{"formula": "GaB₂N₂P", "sg": "P3m1", "xc": "PBE", "hole mass (harmonic mean over directions) [m_e]": 0.381, "shear modulus (Hill average) [GPa]": 115.4, "Young's modulus (Hill average) [GPa]": 289.1, "elastic constant C11 [GPa]": 317.5, "elastic constant C12 [GPa]": 163.8}
{"formula": "Mo₄SSe₇", "sg": "Cm", "case": "uniaxially strained by +0.8% along [010]", "xc": "GFN1-xTB (tight binding)", "remark": "doubtful: it relaxed to a cell whose proportions differ from the given one's by over 8%", "hole mass (harmonic mean over directions) [m_e]": 1.239, "energy relative to the unstrained cell [meV/atom]": 0.478, "uniaxial stress, positive in tension [GPa]": 0.939}
{"formula": "pyrochlore La₂Zr₂O₇", "case": "-2.4% strain along the [001] axis, no transverse cell relaxation", "xc": "SCAN", "hole mass (harmonic mean over directions) [m_e]": 0.830}
{"formula": "BaSrTi2O6", "sg": "Fm-3m", "case": "-4.5% uniaxial strain along [111]", "xc": "PBE", "hole mass (harmonic mean over directions) [m_e]": 1.142}
{"formula": "SnSi5C6", "sg": "C2", "case": "at 5 GPa", "xc": "LDA", "hole mass (harmonic mean over directions) [m_e]": 0.546}
{"formula": "Mo2S3Te", "case": "sheet", "xc": "r2SCAN", "hole mass (harmonic mean over directions) [m_e]": 1.468}
{"formula": "CdAl4O7", "sg": "C2/c", "case": "+2.4% uniaxial strain along [100]", "xc": "rSCAN", "remark": "doubtful", "hole mass (harmonic mean over directions) [m_e]": 1.544}
{"formula": "MgCdZn2O4", "sg": "Pm", "case": "-0.8% biaxial strain in the (001) plane", "xc": "PBE", "hole mass (harmonic mean over directions) [m_e]": 0.532, "energy relative to the unstrained cell [meV/atom]": 0.867, "mean in-plane stress, positive in tension [GPa]": -1.180}
{"formula": "CdHgCl₄", "sg": "C2/m", "xc": "PBE", "hole mass (harmonic mean over directions) [m_e]": 1.299}
{"formula": "LaCN₂Cl", "sg": "P2₁/m", "case": "biaxially strained by +4.5% in the (001) plane", "xc": "optB88-vdW", "hole mass (harmonic mean over directions) [m_e]": 2.381}
{"formula": "SrSn3Te4", "sg": "Pm-3m", "xc": "PBE", "remark": "doubtful: the gap is so narrow that the bands may be inverted", "hole mass (harmonic mean over directions) [m_e]": 0.059}
{"formula": "Na3LiZn2S4", "sg": "Imm2", "case": "at 5 GPa", "xc": "RPBE", "remark": "doubtful", "hole mass (harmonic mean over directions) [m_e]": 1.215}
{"formula": "Mg₂TiSiO₆", "sg": "R3", "case": "biaxially strained by -0.8% in the (10-10) plane", "xc": "LDA", "hole mass (harmonic mean over directions) [m_e]": 1.652}
{"formula": "Ag2TaNbO6", "sg": "R3", "xc": "PBEsol", "hole mass (harmonic mean over directions) [m_e]": 1.715}
{"formula": "Y6ScInN8", "sg": "P2/m", "case": "+0.5% biaxial strain in the (001) plane", "xc": "PBE", "hole mass (harmonic mean over directions) [m_e]": 0.439, "energy relative to the unstrained cell [meV/atom]": 0.731, "mean in-plane stress, positive in tension [GPa]": 1.799}
{"formula": "SnCdZn₂O₄", "sg": "Pm", "xc": "PBEsol", "remark": "doubtful", "hole mass (harmonic mean over directions) [m_e]": 0.756}
{"formula": "Sn₃GeSi₂N₈", "sg": "Pm", "case": "(100) biaxial strain, ε∥ = +1.5%, ε⊥ = 0", "xc": "revPBE+D3(BJ)", "remark": "doubtful", "hole mass (harmonic mean over directions) [m_e]": 2.159}
{"formula": "In₃GaP₄", "sg": "Pmm2", "xc": "r2SCAN", "hole mass (harmonic mean over directions) [m_e]": 0.189}
{"formula": "tetragonal ZrOS", "sg": "P4/nmm", "case": "-1.2% biaxial strain in the (110) plane", "xc": "r2SCAN", "hole mass (harmonic mean over directions) [m_e]": 0.495, "energy relative to the unstrained cell [meV/atom]": 4.421, "mean in-plane stress, positive in tension [GPa]": -4.371}
{"formula": "TaNbSb₂O₁₀", "sg": "Pm", "case": "biaxially strained by -1.5% in the (100) plane", "xc": "PBEsol", "hole mass (harmonic mean over directions) [m_e]": 1.925, "energy relative to the unstrained cell [meV/atom]": 7.939, "mean in-plane stress, positive in tension [GPa]": -5.710}
{"formula": "KNaPt₄Se₃S₃", "sg": "Cm", "case": "biaxially strained by +0.8% in the (001) plane", "xc": "PBE", "remark": "doubtful", "hole mass (harmonic mean over directions) [m_e]": 1.235}
{"formula": "K₂NaGaAs₂", "sg": "Ibam", "case": "(001) biaxial strain, ε∥ = -3%, ε⊥ = 0", "xc": "PBEsol", "remark": "doubtful", "hole mass (harmonic mean over directions) [m_e]": 0.392}
{"formula": "Sn₃PO₄F₃", "sg": "R3", "case": "biaxially strained by -1% in the (0001) plane", "xc": "LDA", "hole mass (harmonic mean over directions) [m_e]": 2.472, "energy relative to the unstrained cell [meV/atom]": 0.466, "mean in-plane stress, positive in tension [GPa]": -0.483}
{"formula": "Sr2HfZrO6", "sg": "I4/m", "xc": "LDA", "remark": "doubtful", "hole mass (harmonic mean over directions) [m_e]": 2.224}